{"formula": "P at the Rh Σ11 (113) symmetric tilt GB with [1-10] tilt axis (fcc)", "case": "ground-state solute position, one solute per 0.84 nm² of boundary", "xc": "DFT (r2SCAN)", "distance from the P solute to the nearest Rh atom [angstrom]": 2.19, "Bader charge of the P solute [e]": 0.29, "V_Vor(P solute) [Å^3]": 10.0}